According to r2SCAN meta-GGA, HoNi3Be2 [No. 191] has a cell volume per atom of 12.0 A^3/atom.

According to DFT (PBEsol), Ca3Ga2Ge4O14 [No. 5] (temperature: 300) has a κ_L in the highest-conductivity direction (BTE, PBEsol, 300 K) of 1.41 W m⁻¹ K⁻¹, an orientation-averaged κ_ph at room temperature with all elements monoisotopic, from PBEsol Boltzmann transport of 1.21 W m⁻¹ K⁻¹, a relative contribution of four-phonon processes to the scattering of heat-carrying modes at room temperature, from the Boltzmann transport equation with the PBEsol functional of 28.8 %, a PBEsol BTE phonon MFP at 50% thermal conductivity accumulation at room temperature of 1.2 nm, a lattice thermal conductivity along the a axis at room temperature from the Boltzmann transport equation with the PBEsol functional of 1.15 W m⁻¹ K⁻¹ and a PBEsol phonon thermal conductivity in the b direction at room temperature from Boltzmann transport theory of 1.07 W m⁻¹ K⁻¹.

At the HSE06 hybrid DFT level, Bi3OTe3 [P63/m] shows a calculated E_g of 0.00 eV.

According to a switching path (energies and Berry phases in r²SCAN+rVV10), BaFeF4 [No. 36] has an intrinsic ferroelectric switching field E_sw of 31.8 MV/cm.

At the HSE06 hybrid DFT level, AgZnInTe3 [No. 9] shows a calculated lowest direct bandgap of 1.21 eV.

According to r2SCAN meta-GGA, antiperovskite Ho3InN has a formation energy of -1.21 eV/atom.

At the r2SCAN meta-GGA level, V-phase Sc2AlSi2 shows a formation energy of -0.74 eV/atom.

According to r2SCAN meta-GGA, ZrVAs [No. 62] has a crystal density of 7.20 g/cm3, an E_hull (compound itself excluded from the hull) of 6 meV atom⁻¹, a cohesive energy of 5.38 eV/atom and a total density of states (TDOS) at E_F of 0.26 per eV per atom.

At the r2SCAN meta-GGA level, Zr10NiSnSb4 [I422] shows a magnetic moment per atom of 0.00 μB per atom.

According to r²SCANh, Sc4As2O9 [No. 1] has a static dielectric constant κ of 11.1.

According to r²SCAN+U, LaCu7O12 [Im-3] has a four-phonon scattering fraction for heat-carrying modes at room temperature from the Boltzmann transport equation with r2SCAN+U of 3.4 %.

According to HSE06 hybrid DFT, AgCuAl2S4 [No. 82] has a magnetic moment per atom of 0.00 μB per atom.

At the r²SCAN+rVV10 level, InGe2SbTe5 [No. 156] shows a magnetic moment per atom of 0.00 μB per atom.

According to r²SCAN0, AgIrF7 [No. 62] has a largest local moment of 0.93 μ_B, a net magnetization of 0.00 T and a ferromagnetic stabilization energy relative to the lowest competing magnetic order of -26 meV per magnetic atom.

According to r²SCAN+rVV10, RuSn2 [No. 140] has a formation energy of -0.14 eV/atom.

At the r2SCAN meta-GGA level, a (1 0 0) slab of Cu2HgSnSe2S2 [No. 5] shows a surface energy of 0.30 J/m2.

At the r²SCAN+rVV10 level, a (11-20) slab of Rb3CuSe2 [No. 167] shows an ionization energy of 2.70 eV.

At the r2SCAN meta-GGA level, LaZnPO [P4/nmm] shows a r2SCAN phonon thermal conductivity in the a direction at room temperature from Boltzmann transport theory of 10.04 W m⁻¹ K⁻¹, a lattice thermal conductivity along the b axis at room temperature (BTE, r2SCAN) of 10.04 W m⁻¹ K⁻¹, a lattice thermal conductivity κ_L in the c direction at room temperature from the phonon BTE with the r2SCAN functional of 3.73 W m⁻¹ K⁻¹, a phonon mean free path at which the normalized cumulative κ_L reaches 0.5 (BTE with r2SCAN, T = 300 K) of 30.1 nm, a Tr(κ_L)/3 of the isotopically pure material at room temperature (BTE, r2SCAN functional) of 8.05 W m⁻¹ K⁻¹ and a r2SCAN BTE 4ph share of heat-carrying phonon scattering at room temperature of 6.8 %.

According to r2SCAN meta-GGA, Sc4BSe3 [No. 166] has a bandwidth of hyperbolic dispersion of 0.00 eV, a C* of 17, a CIE L* of 65, a CIELAB a* of 11, a b* of 13 and a plasma energy (minimum over polarisation directions) of 2.07 eV.

According to HSE06 hybrid DFT, Ca3Ru2O9 [No. 2] has a calculated lowest direct bandgap of 1.81 eV and a calculated band gap in the presence of spin-orbit coupling of 1.72 eV.

According to r²SCAN with the coupling to phonons, ScAu2In [No. 225] has an electronic specific heat coefficient γ calculated with r2SCAN of 6.77 mJ/(mol K²).

At the r2SCAN meta-GGA level, Al6MoO12 [No. 148] shows a highest principal lattice thermal conductivity (LTC) at room temperature from an r2SCAN phonon BTE calculation of 6.84 W m⁻¹ K⁻¹.

At the r²SCAN+rVV10 level, dolomite CaMg(CO3)2 [R-3] shows a formation energy of -2.38 eV/atom. Experiment gives it a formation enthalpy of -557.29 kcal/mol (298 K).

According to r2SCAN meta-GGA, Co20Al3B6 [Fm-3m] has a degree of cancellation of the positive thermal expansivity contribution by negative-γ phonon modes at room temperature (r2SCAN meta-GGA) of 0.00 % and a direction-averaged CLTE at room temperature (full QHA with r2SCAN) of 13.2 ppm/°C.